Relaxed structures from a DFT study of the etch step (*N)2(*NH)SiF + HCl(g) → (*N)(*NH)SiClF + *NH (HCl breaking the Si-N back bond (to *N)) on amorphous Si3N4 with 4.3 NH2 and 4.3 NH per nm²

They can include metastable forms, forms that only their symmetry keeps from distorting, and reference structures, such as a clean host or a free molecule. Many lattices were held, and may come from another functional. Learned potentials proposed many of the starting structures, and made any amorphous part.

A slab (1 Cl, 1 F, 27 H, 45 N and 31 Si atoms), relaxed in r2SCAN+rVV10 with the first 39 atoms held:
105
Lattice="10.7284 0 0 0.5929 10.8538 0 0 0 22.5" pbc="T T F"
H 2.188 4.547 6
H 5.754 2.33 6.18
H 10.494 4.261 6.169
H 3.997 7.335 6.398
H 6.981 8.052 6.418
H 3.483 2.948 6.589
H 6.258 10.457 6.727
H 5.228 4.859 6.786
Si 1.007 4.577 6.898
H 1.956 8.568 7.009
H 10.335 1.802 7.179
N 3.734 6.919 7.282
Si 5.192 1.868 7.478
N 3.711 2.662 7.536
N 8.811 6.255 7.483
H 2.967 10.382 7.474
N 5.474 0.144 7.553
H 8.732 0.884 7.606
H 11.187 8.916 7.608
N 0.959 6.191 7.706
Si 7.428 7.49 7.714
N 8.138 0.096 7.828
Si 4.791 5.75 7.882
Si 2.231 7.385 7.867
N 10.335 8.554 8.019
N 1.193 3.546 8.275
Si 10.277 6.88 8.401
N 3.258 10.443 8.433
Si 10.619 2.415 8.501
N 6.178 6.616 8.522
Si 6.697 0.455 8.707
N 6.376 2.136 8.839
Si 2.889 3.427 8.774
Si 9.291 9.658 8.783
Si 8.696 4.95 8.914
N 7.897 8.588 8.904
N 9.094 3.269 8.985
N 3.942 4.813 9.137
N 2.371 7.853 9.543
Si 2.227 0.788 9.616
N 0.511 1.133 9.57
Si 3.467 9.252 9.627
Si 7.535 3.033 9.795
N 9.801 5.947 9.782
N 7.255 4.731 9.858
N 3.071 2.241 10.011
N 4.956 8.621 10.042
Si 6.627 8.89 10.041
Si 6.426 6.186 10.213
N 7.035 10.525 10.349
N 9.59 10.559 10.337
Si 3.942 5.05 10.837
N 3.324 10.527 10.81
Si 10.492 0.271 10.924
Si 1.945 7.05 11.091
N 7.056 7.561 11.074
N 8.123 2.556 11.33
N 2.324 5.339 11.282
N 5.02 6.249 11.259
Si 10.043 5.731 11.442
Si 8.329 10.386 11.51
N 4.651 3.718 11.612
Si 4.653 7.895 11.633
N 0.891 9.658 11.62
Si 3.628 2.401 11.658
N 11.081 7.06 11.717
N 10.618 4.143 11.843
H 7.461 2.123 11.963
N 2.979 7.964 12.167
N 10.522 1.344 12.308
Si 9.564 2.818 12.28
Si 4.172 10.574 12.291
N 4.518 1.124 12.378
Si 1.523 4.278 12.439
Si 10.538 8.56 12.386
N 8.871 8.914 12.371
H 5.088 3.986 12.486
N 8.709 6.012 12.494
N 2.22 2.676 12.62
Si 7.883 7.504 12.553
N 5.203 9.221 12.621
N 7.254 0.487 12.904
Si 2.014 9.29 12.884
Si 1.263 1.379 13.281
H 8.774 5.457 13.341
N 2.816 10.729 13.377
Si 5.762 1.017 13.505
H 7.998 0.554 13.599
H 5.346 9.019 13.604
N 8.968 3.014 13.877
N 0.716 8.739 13.878
N 1.709 5.021 13.972
H 1.568 6.019 14.039
N 7.048 7.528 14.049
H 8.067 3.414 14.078
Cl 5.852 2.812 14.546
H 6.787 6.679 14.527
H 9.63 3.097 14.635
H 0.763 8.067 14.629
F 5.345 0.055 14.718
H 7.165 8.302 14.685
H 1.362 4.537 14.789
N 0.797 1.874 14.87
H 0.113 1.264 15.306
H 1.589 1.952 15.501

A slab (1 Cl, 1 F, 27 H, 45 N and 31 Si atoms), relaxed in r2SCAN+rVV10 with the first 39 atoms held:
105
Lattice="10.7284 0 0 0.5929 10.8538 0 0 0 22.5" pbc="T T F"
H 2.188 4.547 6
H 5.754 2.33 6.18
H 10.494 4.26 6.169
H 3.997 7.335 6.398
H 6.981 8.052 6.418
H 3.483 2.948 6.589
H 6.258 10.457 6.727
H 5.228 4.858 6.786
Si 1.007 4.578 6.898
H 1.956 8.568 7.009
H 10.335 1.802 7.178
N 3.734 6.919 7.282
Si 5.192 1.868 7.478
N 3.711 2.662 7.536
N 8.811 6.255 7.483
H 2.967 10.382 7.474
N 5.474 0.144 7.553
H 8.732 0.884 7.606
H 11.187 8.916 7.608
N 0.959 6.191 7.706
Si 7.428 7.49 7.714
N 8.138 0.096 7.828
Si 4.791 5.75 7.882
Si 2.231 7.385 7.867
N 10.335 8.554 8.019
N 1.193 3.546 8.276
Si 10.277 6.88 8.401
N 3.258 10.443 8.433
Si 10.619 2.415 8.501
N 6.178 6.616 8.522
Si 6.696 0.455 8.708
N 6.376 2.136 8.84
Si 2.89 3.427 8.774
Si 9.291 9.658 8.783
Si 8.696 4.95 8.914
N 7.897 8.588 8.904
N 9.094 3.269 8.985
N 3.942 4.813 9.137
N 2.371 7.853 9.543
Si 2.228 0.79 9.616
N 0.513 1.139 9.574
Si 3.464 9.253 9.629
Si 7.533 3.032 9.79
N 9.804 5.94 9.778
N 7.254 4.731 9.861
N 3.076 2.241 10.01
N 4.955 8.631 10.047
Si 6.626 8.899 10.039
Si 6.426 6.191 10.214
N 7.039 10.533 10.347
N 9.593 10.564 10.33
Si 3.945 5.047 10.835
N 3.321 10.53 10.81
Si 10.489 0.276 10.925
Si 1.948 7.051 11.09
N 7.034 7.576 11.08
N 8.101 2.539 11.336
N 2.332 5.339 11.291
N 5.019 6.246 11.253
Si 10.041 5.743 11.447
Si 8.335 10.398 11.506
N 4.653 3.714 11.616
Si 4.667 7.895 11.636
N 0.891 9.672 11.63
Si 3.626 2.399 11.659
N 11.08 7.074 11.68
N 10.619 4.148 11.843
H 7.36 2.402 12.012
N 2.984 7.96 12.171
N 10.499 1.354 12.311
Si 9.556 2.834 12.272
Si 4.162 10.572 12.293
N 4.518 1.12 12.382
Si 1.516 4.282 12.436
Si 10.542 8.556 12.376
N 8.876 8.911 12.351
H 5.098 3.985 12.485
N 8.721 6.031 12.498
N 2.214 2.672 12.615
Si 7.88 7.505 12.552
N 5.194 9.221 12.645
N 7.255 0.428 12.942
Si 2.007 9.283 12.891
H 8.631 5.322 13.229
Si 1.249 1.381 13.279
N 2.806 10.73 13.38
Si 5.758 0.99 13.509
H 5.237 9.003 13.635
H 7.87 0.166 13.71
N 8.987 3.303 13.835
N 0.718 8.697 13.876
N 1.587 5.082 13.958
H 2.249 5.842 14.043
N 6.998 7.49 14.032
H 8.238 2.787 14.274
Cl 5.897 2.794 14.529
H 9.744 3.42 14.501
H 0.797 7.908 14.506
H 7.116 6.675 14.618
H 7.014 8.325 14.601
F 5.346 0.046 14.739
H 1.571 4.514 14.794
N 0.786 1.881 14.867
H 10.754 1.343 15.268
H 1.557 1.862 15.527

A slab (1 Cl, 1 F, 27 H, 45 N and 31 Si atoms), relaxed in r2SCAN+rVV10 with the first 39 atoms held:
105
Lattice="10.7284 0 0 0.5929 10.8538 0 0 0 22.5" pbc="T T F"
H 2.188 4.547 6
H 5.754 2.33 6.18
H 10.494 4.261 6.169
H 3.997 7.335 6.398
H 6.981 8.052 6.418
H 3.483 2.948 6.589
H 6.258 10.457 6.727
H 5.228 4.859 6.786
Si 1.007 4.577 6.898
H 1.956 8.568 7.009
H 10.335 1.802 7.179
N 3.734 6.919 7.282
Si 5.192 1.868 7.478
N 3.711 2.662 7.536
N 8.811 6.255 7.483
H 2.967 10.382 7.474
N 5.474 0.144 7.553
H 8.732 0.884 7.606
H 11.187 8.916 7.608
N 0.959 6.191 7.706
Si 7.428 7.49 7.714
N 8.138 0.096 7.828
Si 4.791 5.75 7.882
Si 2.231 7.385 7.867
N 10.335 8.554 8.019
N 1.193 3.546 8.275
Si 10.277 6.88 8.401
N 3.258 10.443 8.433
Si 10.619 2.415 8.501
N 6.178 6.616 8.522
Si 6.697 0.455 8.707
N 6.376 2.136 8.839
Si 2.889 3.427 8.774
Si 9.291 9.658 8.783
Si 8.696 4.95 8.914
N 7.897 8.588 8.904
N 9.094 3.269 8.985
N 3.942 4.813 9.137
N 2.371 7.853 9.543
Si 2.269 0.796 9.617
N 0.548 1.141 9.559
Si 3.487 9.259 9.635
Si 7.495 3.036 9.822
N 9.79 5.966 9.787
N 7.271 4.745 9.883
N 3.08 2.269 10.006
N 4.983 8.624 10.004
Si 6.642 8.917 10.047
Si 6.427 6.205 10.221
N 7.104 10.535 10.35
N 9.644 10.523 10.303
Si 3.925 5.09 10.825
N 3.432 10.565 10.813
Si 10.53 0.242 10.874
Si 1.97 7.054 11.096
N 7.037 7.593 11.119
N 5.013 6.28 11.246
N 2.299 5.325 11.273
N 7.774 2.47 11.432
Si 10.022 5.75 11.443
Si 8.433 10.319 11.515
Si 3.659 2.452 11.627
N 4.648 3.794 11.634
Si 4.707 7.94 11.626
N 0.986 9.666 11.582
N 0.388 7.04 11.743
N 10.499 4.12 11.839
N 3.037 7.985 12.13
N 4.74 1.265 12.224
N 10.48 1.346 12.252
Si 9.415 2.76 12.293
N 8.996 8.861 12.336
Si 4.378 10.698 12.27
Si 1.427 4.267 12.403
Si 10.657 8.561 12.416
Si 6.463 1.721 12.471
H 5.028 4.077 12.53
N 8.691 6.008 12.51
N 2.22 2.705 12.591
Si 7.94 7.535 12.565
N 5.23 9.269 12.616
N 7.306 0.319 12.884
Si 2.137 9.332 12.85
Si 1.274 1.377 13.142
N 2.91 10.831 13.323
H 8.877 5.587 13.414
H 5.863 9.161 13.403
F 6.295 2.744 13.702
H 7.746 0.126 13.791
N 0.903 8.653 13.875
N 9.082 2.945 13.97
N 1.401 4.872 14.019
H 1.046 5.817 14.146
N 7.166 7.745 14.08
H 8.39 3.638 14.226
H 8.834 2.079 14.457
H 2.292 4.817 14.501
H 6.651 7.008 14.539
H 0.532 9.211 14.646
H 7.642 8.337 14.751
N 0.764 1.75 14.854
H 0.325 2.684 14.892
H 10.732 1.066 15.182
H 1.552 1.708 15.496
Cl 9.726 10.825 15.569

A slab (1 F, 26 H, 45 N and 31 Si atoms), relaxed in r2SCAN+rVV10 with the first 39 atoms held:
103
Lattice="10.7284 0 0 0.5929 10.8538 0 0 0 22.5" pbc="T T F"
H 2.188 4.547 6
H 5.754 2.33 6.18
H 10.494 4.261 6.169
H 3.997 7.335 6.398
H 6.981 8.052 6.418
H 3.483 2.948 6.589
H 6.258 10.457 6.727
H 5.228 4.859 6.786
Si 1.007 4.577 6.898
H 1.956 8.568 7.009
H 10.335 1.802 7.179
N 3.734 6.919 7.282
Si 5.192 1.868 7.478
N 3.711 2.662 7.536
N 8.811 6.255 7.483
H 2.967 10.382 7.474
N 5.474 0.144 7.553
H 8.732 0.884 7.606
H 11.187 8.916 7.608
N 0.959 6.191 7.706
Si 7.428 7.49 7.714
N 8.138 0.096 7.828
Si 4.791 5.75 7.882
Si 2.231 7.385 7.867
N 10.335 8.554 8.019
N 1.193 3.546 8.275
Si 10.277 6.88 8.401
N 3.258 10.443 8.433
Si 10.619 2.415 8.501
N 6.178 6.616 8.522
Si 6.697 0.455 8.707
N 6.376 2.136 8.839
Si 2.889 3.427 8.774
Si 9.291 9.658 8.783
Si 8.696 4.95 8.914
N 7.897 8.588 8.904
N 9.094 3.269 8.985
N 3.942 4.813 9.137
N 2.371 7.853 9.543
Si 2.265 0.798 9.618
N 0.542 1.14 9.559
Si 3.486 9.261 9.63
Si 7.496 3.031 9.818
N 9.794 5.964 9.79
N 7.272 4.739 9.887
N 3.081 2.267 10.003
N 4.983 8.626 10.006
Si 6.644 8.912 10.047
Si 6.425 6.198 10.217
N 7.101 10.531 10.346
N 9.642 10.522 10.315
Si 3.91 5.097 10.827
N 3.424 10.559 10.807
Si 10.528 0.266 10.892
Si 1.955 7.064 11.094
N 7.065 7.577 11.095
N 5.01 6.285 11.245
N 2.278 5.341 11.257
N 7.765 2.443 11.423
Si 10.032 5.75 11.449
Si 8.425 10.355 11.515
Si 3.618 2.456 11.644
Si 4.682 7.942 11.616
N 0.972 9.677 11.591
N 4.614 3.802 11.657
N 11.1 7.07 11.743
N 10.505 4.123 11.851
N 3.023 7.986 12.137
N 4.723 1.27 12.224
N 10.464 1.349 12.263
Si 9.432 2.762 12.29
Si 4.365 10.7 12.264
Si 1.452 4.27 12.417
Si 10.633 8.585 12.421
N 8.956 8.895 12.401
Si 6.429 1.759 12.454
N 8.708 6.021 12.523
N 2.181 2.685 12.583
H 4.915 4.099 12.579
Si 7.922 7.528 12.553
N 5.263 9.273 12.583
Si 2.137 9.348 12.842
N 7.353 0.406 12.905
Si 1.245 1.371 13.259
N 2.934 10.814 13.325
H 8.916 5.617 13.428
H 5.689 9.093 13.487
F 6.263 2.779 13.691
H 7.728 10.656 13.688
N 1.629 5.028 13.939
N 0.887 8.675 13.885
N 9.041 2.989 13.964
H 1.432 6.017 14.049
H 8.363 3.72 14.141
N 7.064 7.656 14.055
H 6.499 6.868 14.349
H 8.638 2.14 14.351
H 0.605 9.276 14.652
H 1.4 4.507 14.773
H 7.614 7.981 14.839
N 0.729 1.556 14.871
H 10.735 2.239 15.066
H 1.428 1.495 15.597

A slab (1 Cl, 1 F, 27 H, 45 N and 31 Si atoms), relaxed in r2SCAN+rVV10 with the first 39 atoms held:
105
Lattice="10.7284 0 0 0.5929 10.8538 0 0 0 22.5" pbc="T T F"
H 2.188 4.547 6
H 5.754 2.33 6.18
H 10.494 4.261 6.169
H 3.997 7.335 6.398
H 6.981 8.052 6.418
H 3.483 2.948 6.589
H 6.258 10.457 6.727
H 5.228 4.859 6.786
Si 1.007 4.577 6.898
H 1.956 8.568 7.009
H 10.335 1.802 7.179
N 3.734 6.919 7.282
Si 5.192 1.868 7.478
N 3.711 2.662 7.536
N 8.811 6.255 7.483
H 2.967 10.382 7.474
N 5.474 0.144 7.553
H 8.732 0.884 7.606
H 11.187 8.916 7.608
N 0.959 6.191 7.706
Si 7.428 7.49 7.714
N 8.138 0.096 7.828
Si 4.791 5.75 7.882
Si 2.231 7.385 7.867
N 10.335 8.554 8.019
N 1.193 3.546 8.275
Si 10.277 6.88 8.401
N 3.258 10.443 8.433
Si 10.619 2.415 8.501
N 6.178 6.616 8.522
Si 6.697 0.455 8.707
N 6.376 2.136 8.839
Si 2.889 3.427 8.774
Si 9.291 9.658 8.783
Si 8.696 4.95 8.914
N 7.897 8.588 8.904
N 9.094 3.269 8.985
N 3.942 4.813 9.137
N 2.371 7.853 9.543
Si 2.271 0.798 9.615
N 0.549 1.145 9.56
Si 3.477 9.261 9.632
Si 7.494 3.038 9.816
N 9.802 5.952 9.786
N 7.268 4.742 9.882
N 3.094 2.264 9.995
N 4.975 8.632 9.991
Si 6.632 8.924 10.034
Si 6.42 6.204 10.218
N 7.106 10.538 10.342
N 9.649 10.539 10.304
Si 3.919 5.088 10.827
N 3.426 10.564 10.808
Si 10.536 0.262 10.889
Si 1.962 7.061 11.113
N 7.011 7.603 11.096
N 5.004 6.282 11.242
N 2.301 5.33 11.301
N 7.782 2.462 11.44
Si 10.005 5.766 11.457
Si 8.439 10.332 11.503
Si 3.647 2.455 11.624
N 4.659 3.789 11.628
Si 4.707 7.948 11.61
N 0.967 9.681 11.603
N 11.1 7.057 11.741
N 10.486 4.128 11.881
N 3.037 7.996 12.14
N 4.734 1.265 12.222
Si 9.432 2.753 12.233
N 10.485 1.36 12.256
N 8.959 8.87 12.34
Si 4.364 10.697 12.269
Si 1.429 4.269 12.434
Si 10.633 8.574 12.418
Si 6.434 1.724 12.45
H 5.003 4.083 12.536
N 8.663 6.018 12.478
Si 7.899 7.528 12.538
N 2.22 2.707 12.564
N 5.259 9.28 12.591
Si 2.13 9.354 12.849
N 7.385 0.393 12.894
Si 1.29 1.405 13.234
N 2.927 10.829 13.317
H 8.864 5.705 13.443
H 5.792 9.123 13.447
F 6.315 2.744 13.696
H 7.808 10.651 13.695
N 0.846 8.803 13.869
N 9.066 2.951 14.013
N 1.367 4.867 14.024
N 7.037 7.694 14.031
H 6.315 6.99 14.168
H 8.219 2.482 14.325
H 9.037 3.929 14.406
H 0.537 5.293 14.441
H 9.899 2.495 14.498
H 2.209 5.164 14.496
H 0.907 8.109 14.604
N 0.758 1.834 14.828
H 7.683 7.551 14.811
H 1.238 2.638 15.222
H 0.735 1.072 15.495
Cl 9.316 5.669 15.521

A slab (1 F, 26 H, 45 N and 31 Si atoms), relaxed in r2SCAN+rVV10 with the first 39 atoms held:
103
Lattice="10.7284 0 0 0.5929 10.8538 0 0 0 22.5" pbc="T T F"
H 2.188 4.547 6
H 5.754 2.33 6.18
H 10.494 4.261 6.169
H 3.997 7.335 6.398
H 6.981 8.052 6.418
H 3.483 2.948 6.589
H 6.258 10.457 6.727
H 5.228 4.859 6.786
Si 1.007 4.577 6.898
H 1.956 8.568 7.009
H 10.335 1.802 7.179
N 3.734 6.919 7.282
Si 5.192 1.868 7.478
N 3.711 2.662 7.536
N 8.811 6.255 7.483
H 2.967 10.382 7.474
N 5.474 0.144 7.553
H 8.732 0.884 7.606
H 11.187 8.916 7.608
N 0.959 6.191 7.706
Si 7.428 7.49 7.714
N 8.138 0.096 7.828
Si 4.791 5.75 7.882
Si 2.231 7.385 7.867
N 10.335 8.554 8.019
N 1.193 3.546 8.275
Si 10.277 6.88 8.401
N 3.258 10.443 8.433
Si 10.619 2.415 8.501
N 6.178 6.616 8.522
Si 6.697 0.455 8.707
N 6.376 2.136 8.839
Si 2.889 3.427 8.774
Si 9.291 9.658 8.783
Si 8.696 4.95 8.914
N 7.897 8.588 8.904
N 9.094 3.269 8.985
N 3.942 4.813 9.137
N 2.371 7.853 9.543
Si 2.261 0.795 9.62
N 0.539 1.142 9.567
Si 3.483 9.261 9.629
Si 7.495 3.032 9.822
N 9.803 5.958 9.783
N 7.271 4.74 9.888
N 3.081 2.265 10.001
N 4.978 8.626 9.998
Si 6.637 8.917 10.039
Si 6.425 6.201 10.217
N 7.103 10.532 10.345
N 9.644 10.519 10.313
Si 3.92 5.092 10.826
N 3.419 10.555 10.808
Si 10.517 0.276 10.904
Si 1.962 7.067 11.097
N 7.03 7.593 11.101
N 5.011 6.281 11.248
N 2.296 5.344 11.271
N 7.761 2.442 11.433
Si 10.039 5.741 11.447
Si 8.43 10.325 11.511
Si 3.635 2.449 11.633
N 4.631 3.793 11.644
Si 4.7 7.943 11.614
N 0.961 9.691 11.617
N 11.106 7.06 11.734
N 10.531 4.104 11.809
N 3.03 7.988 12.147
N 4.731 1.259 12.212
N 10.451 1.363 12.275
Si 9.412 2.79 12.287
Si 4.362 10.698 12.265
Si 1.451 4.262 12.394
Si 10.638 8.57 12.416
N 8.96 8.858 12.37
Si 6.435 1.724 12.45
N 8.72 6.014 12.495
Si 7.924 7.499 12.541
N 2.205 2.687 12.582
H 4.965 4.083 12.557
N 5.255 9.276 12.59
Si 2.134 9.364 12.847
N 7.367 0.379 12.896
Si 1.244 1.396 13.234
H 8.601 5.298 13.214
N 2.932 10.833 13.319
H 5.756 9.107 13.458
F 6.264 2.718 13.711
H 7.82 10.662 13.718
N 8.941 3.317 13.855
N 1.491 5.022 13.937
N 0.853 8.79 13.874
H 1.908 5.938 14.016
N 7.052 7.643 14.038
H 6.477 6.849 14.299
H 8.203 2.851 14.36
H 9.735 3.498 14.461
H 0.948 8.083 14.591
N 0.733 1.821 14.825
H 1.652 4.451 14.753
H 7.653 7.862 14.824
H 10.596 1.376 15.11
H 1.431 1.649 15.54

A slab (1 Cl, 1 F, 27 H, 45 N and 31 Si atoms), relaxed in r2SCAN+rVV10 with the first 39 atoms held:
105
Lattice="10.7284 0 0 0.5929 10.8538 0 0 0 22.5" pbc="T T F"
H 2.188 4.547 6
H 5.754 2.33 6.18
H 10.494 4.261 6.169
H 3.997 7.335 6.398
H 6.981 8.052 6.418
H 3.483 2.948 6.589
H 6.258 10.457 6.727
H 5.228 4.859 6.786
Si 1.007 4.577 6.898
H 1.956 8.568 7.009
H 10.335 1.802 7.179
N 3.734 6.919 7.282
Si 5.192 1.868 7.478
N 3.711 2.662 7.536
N 8.811 6.255 7.483
H 2.967 10.382 7.474
N 5.474 0.144 7.553
H 8.732 0.884 7.606
H 11.187 8.916 7.608
N 0.959 6.191 7.706
Si 7.428 7.49 7.714
N 8.138 0.096 7.828
Si 4.791 5.75 7.882
Si 2.231 7.385 7.867
N 10.335 8.554 8.019
N 1.193 3.546 8.275
Si 10.277 6.88 8.401
N 3.258 10.443 8.433
Si 10.619 2.415 8.501
N 6.178 6.616 8.522
Si 6.697 0.455 8.707
N 6.376 2.136 8.839
Si 2.889 3.427 8.774
Si 9.291 9.658 8.783
Si 8.696 4.95 8.914
N 7.897 8.588 8.904
N 9.094 3.269 8.985
N 3.942 4.813 9.137
N 2.371 7.853 9.543
Si 2.267 0.801 9.61
N 0.547 1.143 9.556
Si 3.476 9.261 9.638
Si 7.494 3.04 9.813
N 9.8 5.952 9.788
N 7.268 4.742 9.879
N 3.09 2.265 9.995
N 4.979 8.655 10.031
Si 6.64 8.916 10.039
Si 6.42 6.204 10.219
N 7.105 10.536 10.344
N 9.647 10.541 10.302
Si 3.916 5.089 10.827
N 3.408 10.568 10.808
Si 10.536 0.259 10.886
Si 1.959 7.061 11.119
N 7.021 7.596 11.093
N 4.999 6.283 11.229
N 2.297 5.33 11.305
N 7.779 2.463 11.434
Si 9.994 5.767 11.462
Si 8.436 10.336 11.501
Si 3.643 2.458 11.623
N 4.655 3.791 11.631
Si 4.714 7.938 11.634
N 0.96 9.676 11.602
N 11.092 7.06 11.742
N 10.476 4.127 11.886
N 4.729 1.26 12.208
Si 9.428 2.745 12.231
N 3.036 7.992 12.151
N 10.489 1.357 12.251
N 8.94 8.876 12.34
Si 4.356 10.697 12.256
Si 6.427 1.732 12.44
Si 1.421 4.27 12.436
Si 10.616 8.576 12.418
H 4.993 4.093 12.54
N 8.658 6.018 12.494
N 2.216 2.707 12.565
Si 7.881 7.523 12.561
N 5.269 9.28 12.629
Si 2.12 9.35 12.848
N 7.39 0.41 12.889
Si 1.29 1.402 13.234
N 2.929 10.819 13.32
H 8.872 5.686 13.449
H 5.326 9.063 13.619
F 6.299 2.744 13.69
H 7.806 10.671 13.689
N 0.833 8.806 13.87
N 9.051 2.909 14.007
N 1.351 4.877 14.023
N 7.013 7.526 14.045
H 8.215 2.411 14.303
H 8.997 3.879 14.427
H 0.506 5.259 14.448
H 9.887 2.464 14.492
H 2.183 5.21 14.489
H 0.895 8.114 14.605
H 7.05 8.381 14.586
H 7.341 6.783 14.665
N 0.764 1.828 14.828
H 1.23 2.642 15.218
H 0.749 1.07 15.5
Cl 9.236 5.528 15.564

A slab (1 F, 26 H, 45 N and 31 Si atoms), relaxed in r2SCAN+rVV10 with the first 39 atoms held:
103
Lattice="10.7284 0 0 0.5929 10.8538 0 0 0 22.5" pbc="T T F"
H 2.188 4.547 6
H 5.754 2.33 6.18
H 10.494 4.261 6.169
H 3.997 7.335 6.398
H 6.981 8.052 6.418
H 3.483 2.948 6.589
H 6.258 10.457 6.727
H 5.228 4.859 6.786
Si 1.007 4.577 6.898
H 1.956 8.568 7.009
H 10.335 1.802 7.179
N 3.734 6.919 7.282
Si 5.192 1.868 7.478
N 3.711 2.662 7.536
N 8.811 6.255 7.483
H 2.967 10.382 7.474
N 5.474 0.144 7.553
H 8.732 0.884 7.606
H 11.187 8.916 7.608
N 0.959 6.191 7.706
Si 7.428 7.49 7.714
N 8.138 0.096 7.828
Si 4.791 5.75 7.882
Si 2.231 7.385 7.867
N 10.335 8.554 8.019
N 1.193 3.546 8.275
Si 10.277 6.88 8.401
N 3.258 10.443 8.433
Si 10.619 2.415 8.501
N 6.178 6.616 8.522
Si 6.697 0.455 8.707
N 6.376 2.136 8.839
Si 2.889 3.427 8.774
Si 9.291 9.658 8.783
Si 8.696 4.95 8.914
N 7.897 8.588 8.904
N 9.094 3.269 8.985
N 3.942 4.813 9.137
N 2.371 7.853 9.543
Si 2.26 0.795 9.619
N 0.539 1.142 9.568
Si 3.482 9.261 9.628
Si 7.495 3.032 9.823
N 9.803 5.956 9.783
N 7.271 4.74 9.888
N 3.082 2.264 9.999
N 4.977 8.626 9.998
Si 6.636 8.917 10.039
Si 6.426 6.201 10.217
N 7.103 10.532 10.345
N 9.645 10.519 10.314
Si 3.922 5.092 10.826
N 3.418 10.555 10.808
Si 10.517 0.277 10.905
Si 1.961 7.068 11.097
N 7.031 7.593 11.1
N 5.013 6.281 11.249
N 2.3 5.346 11.275
N 7.76 2.443 11.434
Si 10.039 5.743 11.449
Si 8.43 10.324 11.511
Si 3.636 2.448 11.631
N 4.634 3.792 11.642
Si 4.699 7.944 11.614
N 0.96 9.695 11.623
N 11.104 7.065 11.726
N 10.532 4.107 11.819
N 3.03 7.988 12.147
N 4.731 1.258 12.21
N 10.452 1.365 12.275
Si 9.41 2.79 12.29
Si 4.361 10.698 12.265
Si 1.453 4.264 12.396
Si 10.638 8.57 12.416
N 8.96 8.858 12.372
Si 6.434 1.722 12.45
N 8.72 6.016 12.498
Si 7.923 7.5 12.541
N 2.207 2.688 12.578
H 4.973 4.08 12.552
N 5.254 9.277 12.589
N 7.367 0.378 12.896
Si 2.133 9.362 12.851
Si 1.246 1.398 13.232
H 8.601 5.301 13.217
N 2.931 10.833 13.321
H 5.763 9.112 13.453
F 6.26 2.715 13.711
H 7.823 10.662 13.719
N 8.937 3.311 13.859
N 1.497 5.042 13.934
N 0.856 8.779 13.877
H 2.052 5.884 14.009
N 7.04 7.643 14.033
H 6.431 6.867 14.27
H 8.187 2.853 14.354
H 9.729 3.471 14.473
H 0.96 8.041 14.561
N 0.735 1.829 14.823
H 1.598 4.455 14.75
H 7.64 7.823 14.83
H 10.604 1.377 15.114
H 1.438 1.67 15.534
